## SrCaSCl2 (P2/m)
HSE06+D3(BJ) results
hole mass (harmonic mean over directions): 1.049 m_e
shear modulus (Hill average): 15.20 GPa
Young's modulus (Hill average): 38.64 GPa
highest zone-centre vibration of the computed cell: 271.4 cm⁻¹
energy of mixing from Ca2SCl2 and Sr2SCl2 in the R-3m structure: 7.291 meV/atom
Poisson's ratio (Hill average): 0.271

## Au3TaS4 (P-43m)
EV93 results
hole mass (harmonic mean over directions): 0.569 m_e

## Rb2MgSnTe4 (I-42m)
PBEsol results
hole mass (harmonic mean over directions): 0.688 m_e
shear modulus (Hill average): 10.37 GPa
Young's modulus (Hill average): 26.09 GPa
elastic constant C11: 31.22 GPa
elastic constant C12: 10.40 GPa
elastic constant C13: 8.45 GPa

## SbSeCl (R-3m), 2D sheet, 5 layers thick
TASK results
hole mass (harmonic mean over directions): 2.296 m_e

## MgLi2SiSTe3 (Cm)
PBEsol results
remark: doubtful
hole mass (harmonic mean over directions): 0.709 m_e

## Na2LiAu3C6 (R32)
PBEsol results
remark: doubtful
hole mass (harmonic mean over directions): 0.862 m_e

## MgNb2S4 (Pnnm)
r2SCAN+SOC results
hole mass (harmonic mean over directions): 0.526 m_e

## Mg2AlGa3Te8 (C2)
HSE06 results
hole mass (harmonic mean over directions): 0.348 m_e
energy of mixing from MgGa2Te4 and MgAl2Te4 in the I-4 structure: 0.668 meV/atom

## mercury(II) sulfide (Pnma)
mBJ results
hole mass (harmonic mean over directions): 0.917 m_e

## Bi3SbS2Se4 (Pm)
rVV10 results
hole mass (harmonic mean over directions): 0.380 m_e
shear modulus (Hill average): 21.18 GPa
Young's modulus (Hill average): 53.40 GPa
highest zone-centre vibration of the computed cell: 228.8 cm⁻¹
energy of mixing from Sb2SSe2 and Bi2SSe2 in the R3m structure: 2.505 meV/atom
Poisson's ratio (Hill average): 0.260

## SbTeBr (P3m1), sheet, 2 layers
rVV10 results
hole mass (harmonic mean over directions): 0.938 m_e

## Mg2Ga2S5 (P-3m1)
r2SCAN+rVV10 results
hole mass (harmonic mean over directions): 0.828 m_e

## As4O2SeS3 (Cm)
r2SCAN+rVV10 results
remark: doubtful
hole mass (harmonic mean over directions): 1.048 m_e

## ordered BaSe0.8Te0.2 (Immm)
r²SCAN results
hole mass (harmonic mean over directions): 0.559 m_e

## AgGaP2S6 (C2), sheet, 2 layers
LDA results
remark: doubtful
hole mass (harmonic mean over directions): 0.734 m_e

## RaS2 (C2/c)
mTASK results
remark: doubtful
hole mass (harmonic mean over directions): 1.820 m_e

## BaAu2SiSe4 (I222)
PBEsol+D3(BJ) results
hole mass (harmonic mean over directions): 0.479 m_e

## Ba2S5O (C2)
PBEsol results
remark: doubtful: it relaxed to a cell whose proportions differ from the given one's by over 8%
hole mass (harmonic mean over directions): 0.792 m_e
highest zone-centre vibration of the computed cell: 631.1 cm⁻¹
energy of mixing from BaO3 and BaS3 in the Aea2 structure: 88.71 meV/atom

## HfSeH2 (R-3m), 2D sheet, 3 layers thick
rev-vdW-DF2 results
hole mass (harmonic mean over directions): 0.421 m_e

## BaH2TeO2F4 (Pmn21)
PBEsol results
remark: doubtful
hole mass (harmonic mean over directions): 5.411 m_e

## HBiSe2O6 (Cc)
LDA results
hole mass (harmonic mean over directions): 4.098 m_e

## chalcopyrite CdSiAs2 (I-42d)
vdW-DF-cx results
hole mass (harmonic mean over directions): 0.104 m_e

## magnesium diiodide (P3m1)
PBEsol+D3(BJ) results
hole mass (harmonic mean over directions): 1.085 m_e

## rock-salt yttrium(III) nitride (Fm-3m)
HLE16 results
hole mass (harmonic mean over directions): 0.419 m_e